First-principles data

When rhombohedral HgPb4 (space group R-3m) is calculated with DFT (r2SCAN), the density is 11.40 g/cm³, the energy above competing phases is 12 meV/atom, the cohesive energy is 2.33 eV/atom and the states at Fermi level is 0.50 per eV per atom. When Hg0.2Pb0.8 (fcc solid solution, Fm-3m) is measured, the density is 11.8 g/cm³ (X-ray density).
We ran the study of a defect (r2SCAN, against HSE06's band edges, with one trapped carrier's self-interaction removed) on Li at the Be position in tetragonal MgBeSe2 (space group I-42d) and found that its defect's formation energy in mid-gap, under the growth that favours it is -0.03 eV.
When monoclinic CdSnAsP (space group Cc) is calculated with hybrid DFT (HSE06), the calculated least direct gap is 0.73 eV and the calculated band gap with spin-orbit coupling is 0.69 eV.
We ran r2SCAN+rVV10 on the (110) surface of CuMg2GaS4 (space group Pmn21) and found that its ionization energy is 5.37 eV.
We ran DFT (r2SCAN) on a triclinic Pb24HfTi7O40(1-10) slab (space group P1) (remark: perhaps lowered by a distortion) and found that its surface energy is 0.50 J/m2.
We ran DFT (r2SCAN) on a monoclinic Mg2Si5N8(111) slab (space group Cc) (remark: may be polar) and found that its surface energy is 2.30 J/m2.
We ran hybrid DFT (HSE06) on triclinic Pb2HgO2(SO4) (space group P-1) and found that its calculated band gap is 3.92 eV.
When an orthorhombic La2Ni2Cu(001) slab (space group Immm) (treated as non-magnetic) is calculated with r2SCAN+rVV10, the work function is 2.48 eV.
We ran DFT (r2SCAN) on an orthorhombic IrZnIn(010) slab (space group Pmmm) and found that its work function is 4.00 eV.
When trigonal Y3Zn2Al (space group P-3m1) is calculated with r2SCAN+rVV10, the net moment is 0.00 μB/atom.
We ran DFT (r2SCAN) on monoclinic BaSnO2 (space group P2_1/c) and found that its bulk modulus is 52 GPa.
When triclinic Li3Ga(BO3)2 (space group P-1) is calculated with r2SCAN, with faces that a learned potential relaxed and DFT didn't, the formation energy of a 5 nm particle, from slabs that a learned potential relaxed and DFT didn't is -2.376 eV per atom.
When tetragonal Sr3Sc2O5Se (space group P4/mmm) is calculated with DFT (r2SCAN), the density is 4.66 g/cm³, the energy above competing phases is 27 meV/atom and the cohesive energy is 6.00 eV/atom.
We ran r2SCAN+rVV10 on hexagonal HfZrAu2Ga2 (space group P-6m2) and found that its bulk modulus is 147 GPa.
We ran DFT (r2SCAN) on a rhombohedral Hf4N3(0001) slab (space group R3m) and found that its surface energy is 2.27 J/m2.
When a dilute Ni dopant in rock-salt zirconium monocarbide (space group Fm-3m) is calculated with DFT (r2SCAN), the heat of solution of Ni is 1.99 eV, the heat of solution of Ni at saturation is 2.34 eV and the change of volume by one atom of Ni is 8.8 Å³.
We ran r2SCAN+rVV10 on ilmenite-type ZnTiO3 (space group R-3) and found that its shear modulus is 66 GPa and its Young's modulus is 179 GPa.
We ran DFT (r2SCAN) on orthorhombic BaSi6N8 (space group Imm2) and found that its density is 3.86 g/cm³, its energy above competing phases is -12 meV/atom and its cohesive energy is 5.87 eV/atom.
When ZrOsGe (space group P-62m) is calculated with DFT (r2SCAN), the volume is 16.6 Å³/atom.
We ran DFT (r2SCAN) on orthorhombic Gd3Pt (space group Pnma) and found that its density is 9.58 g/cm³, its energy above competing phases is 19 meV/atom, its cohesive energy is 5.13 eV/atom and its states at Fermi level is 0.86 per eV per atom.
We ran DFT (r2SCAN) on tetragonal AgCuInGaTe4 (space group I-4) and found that its density is 5.90 g/cm³, its energy above competing phases is 6 meV/atom and its cohesive energy is 2.99 eV/atom.
When orthorhombic Y6SbS4 (space group Cmcm) is calculated with DFT (r2SCAN), the density is 5.07 g/cm³, the energy above competing phases is 8 meV/atom, the cohesive energy is 5.46 eV/atom and the states at Fermi level is 0.56 per eV per atom.
When Gd15Cu16SbO48 (space group Cm) is calculated with hybrid DFT (HSE06), the calculated band gap is 1.60 eV.
When monoclinic Mn4GaAl (space group C2/m) (treated as non-magnetic) is calculated with DFT (r2SCAN), the density is 7.62 g/cm³, the cohesive energy is 2.95 eV/atom and the states at Fermi level is 0.829 per eV per atom.
When orthorhombic La2Al3Si (space group Pmm2) is calculated with DFT (r2SCAN), the shear modulus is 56 GPa and the Young's modulus is 133 GPa.
When rhombohedral Mg2NiZn3 (space group R-3m) is calculated with r2SCAN+rVV10, the shear modulus is 64 GPa and the Young's modulus is 157 GPa.
When stannite Cu2ZnSiTe4 is calculated with DFT (r2SCAN), the density is 5.71 g/cm³ and the cohesive energy is 3.11 eV/atom. Experimentally, it has a density of 5.77 g/cm³ (stannite, 300 K, X-ray).
When an orthorhombic Sr2Ga2O5(100) slab (space group Pbca) is calculated with DFT (r2SCAN) (remark: perhaps lowered by a distortion), the surface energy is 1.09 J/m2.
We ran DFT (r2SCAN) on orthorhombic La3PdCu3 (space group Imm2) (remark: the magnetic order is undecided) and found that its largest atomic moment is 0.10 μB, its magnetisation is 0.04 T, its size of the spin polarisation at Fermi level is 5 % and its lead of parallel spins over the best other order is 3 meV per magnetic atom.
When H at an interstitial site in tetragonal Co4Pt (space group I4/m) is calculated with DFT (r2SCAN), the change of the cell's net moment with one H atom added is -0.47 μB.
When rhombohedral Mg2Zn3 (space group R-3m) is calculated with DFT (r2SCAN), the net moment is 0.00 μB/atom.
We ran DFT (r2SCAN) on trigonal SrMg2O3 (space group P-3m1) and found that its energy of formation is -2.79 eV/atom.